Calculated properties

gas-phase reaction Co(acac)2 → Co(acac)(CH3) + CH3C(O)CHCO, acac: acetylacetonate | ωB97M-V//PBE0-D3(BJ) (remark: this method missed its lab check on main-group barriers; the saddle lies below the separated products; a bond opens before this saddle, over an unknown barrier) | ΔH‡_298 (single step) 250.3 kJ mol⁻¹
clean Co(0001), C atom (in C8H10O2Ru; bonded to 3 H and C; one of 2 alike) of the adsorbed product of the step Ru(dmbd)(CO)3 → Ru(dmbd)(CO)2* + CO* (dmbd = 2,3-dimethylbutadiene), adsorbed at a surface density of 1.19 × 10¹⁴ per cm² | RPBE ΔSCF on r2SCAN+rVV10 geometries (remark: its lab check passed, but had no case like this; the product may have lower forms) | BE(C 1s) relative to the Fermi edge with single-line experimental calibration 284.49 eV